Compound & Space group & Theory & Net magnetic moment [μB/atom] \\
\hline
tetragonal ZnLiKS$_2$ & I$\bar{4}$m2 & r2SCAN & 0.00 \\